Calculated properties

Q: What does r2SCAN+U give for Bi2FeO6Ti (C2/c)?
A: The me* along b is 0.61 m_e, the electron mass 4° off the [10−1] direction is 0.68 m_e and the electron mass 4° off the [101] direction is 1.1 m_e.